| Crystal | Symmetry | System | Functional | Remark | Result | experiment |
|---|---|---|---|---|---|---|
| zincite (OZn) | - | - | TPSS | - | hole mass (harmonic mean over directions) 0.481 m_e | hole mass 0.59 m_e (overall value) |
| rhombohedral AsLiO₃ | R3̄c, no. 167 | - | GLLB-SC | doubtful | hole mass (harmonic mean over directions) 1.821 m_e | - |
| hexagonal Ga₂InN₃ | P6₃/mcm, no. 193 | - | LDA | - | hole mass (harmonic mean over directions) 3.875 m_e | - |
| rhombohedral N₈Si₃Zr₃ | R3, no. 146 | (0001) plane strained biaxially by -4.5%, remaining dimensions unchanged | TPSS | - | hole mass (harmonic mean over directions) 1.609 m_e | - |
| monoclinic N₃Na₃W | Cc, no. 9 | +0.5% biaxial strain parallel to (010) | GGA-PBEsol | doubtful | hole mass (harmonic mean over directions) 3.155 m_e | - |
| Cd2TeSe | Cm | +3% uniaxial strain along [010], other dimensions held | GGA-PBE | - | hole mass (harmonic mean over directions) 0.132 m_e; energy relative to the unstrained cell 4.943 meV/atom; uniaxial stress, positive in tension 1.700 GPa | - |
| monoclinic BGaIn₂P₄ | Pm, no. 6 | sheared by +4.5% between the [010] and [001] axes | GGA-PBE | doubtful: the gap is so narrow that the bands may be inverted | hole mass (harmonic mean over directions) 0.212 m_e | - |
| Zr3SiO8 | P-43m | - | r²SCAN | doubtful | hole mass (harmonic mean over directions) 3.035 m_e | - |
| PtSSe | - | isolated sheet | GGA-PBEsol | - | hole mass (harmonic mean over directions) 0.836 m_e | - |
| tetragonal BrIKRb | P4/mmm, no. 123 | (001) plane strained biaxially by +3.6%, remaining dimensions unchanged | PBE+D3 | - | hole mass (harmonic mean over directions) 1.643 m_e | - |
| rhombohedral Al₂PSb | R3m, no. 160 | - | GGA-PBEsol | - | hole mass (harmonic mean over directions) 0.224 m_e | - |
| Al6MoO12 | R-3 | +2.25% shear strain between [11-20] and [1-100] | GGA-PBEsol | doubtful | hole mass (harmonic mean over directions) 0.988 m_e | - |
| Zn2SnO4 | Pbam | - | GGA-PBEsol | doubtful | hole mass (harmonic mean over directions) 2.465 m_e | - |
| monoclinic O₅Y₂Zr | C2/c, no. 15 | - | GGA-PBEsol | doubtful | hole mass (harmonic mean over directions) 1.256 m_e | - |
| ScTaO4 | Cmc21 | - | r²SCAN | doubtful | hole mass (harmonic mean over directions) 1.473 m_e | - |
| SiGe | P3m1 | at 2 GPa | GGA-PBE | - | hole mass (harmonic mean over directions) 0.140 m_e | - |
| tetragonal O₆PbSrZr₂ | P4/mmm, no. 123 | - | LDA | doubtful | hole mass (harmonic mean over directions) 1.505 m_e | - |
| BaCaHf2O6 | P4/mmm | - | LDA | doubtful | hole mass (harmonic mean over directions) 1.218 m_e | - |
| trigonal S₅SeSn₃ | P3m1, no. 156 | - | GGA-PBEsol | - | hole mass (harmonic mean over directions) 0.544 m_e | - |
| 15R-CSi | - | +1.5% biaxial strain parallel to (0001) | PBE+D3 | - | hole mass (harmonic mean over directions) 0.511 m_e | unstrained CSi (6H, P63mc): hole mass 1 m_e |
| trigonal Hg₃PbS₆Zn₂ | P3m1, no. 156 | - | GLLB-SC | - | hole mass (harmonic mean over directions) 0.417 m_e | - |
| HfZr2O6 | Immm | at 16 GPa | GGA-PBEsol | doubtful | hole mass (harmonic mean over directions) 0.694 m_e | - |
| tetragonal InO₆PPb₂ | P4/mmm, no. 123 | - | LDA | doubtful | hole mass (harmonic mean over directions) 0.589 m_e | - |
| Mg2LaTaO6 | R-3 | -2% biaxial strain in the (0001) plane | GGA-PBEsol | doubtful | hole mass (harmonic mean over directions) 1.596 m_e | - |